Calculated properties

With ωB97X-D3(BJ), we obtain for gaseous SnH3I⁻ (doublet, anion of: trihydridoiodotin) a shortest centre–ligand Sn–H bond distance of 1.738 angstrom, a longest Sn(center)–H(ligand) distance of 1.793 angstrom, a Sn-I internuclear distance of 3.076 angstrom, a narrowest H–Sn–H angle of 100 degrees, a maximum H-Sn-H angle of 102 degrees and a minimum H-Sn-I angle of 97 degrees.